Computed values

Calculations on the (001) surface plane of K2Ag8MnAl5F28 (space group P4/m) (slab: large) with the study of adsorption in HSE06+D4 (starting from r2SCAN+rVV10's structures) (remark: on one of two sides that nearly tie) yield an energy of adsorption of H2O from the D4-corrected HSE06 hybrid functional of -0.86 eV.

With the study of adsorption in HSE06+D4 (starting from r2SCAN's structures), we obtain for the (100) surface plane of BaSc2Te4 (space group Pnma) an energy of adsorption of H2O from the D4-corrected HSE06 hybrid functional of -1.04 eV.

Calculations on the (001) surface of Pb2BeSi2O7 (space group P-421m) with the study of adsorption in HSE06+D4 (starting from r2SCAN's structures) yield an energy of adsorption of H2O from the D4-corrected HSE06 hybrid functional of -0.63 eV.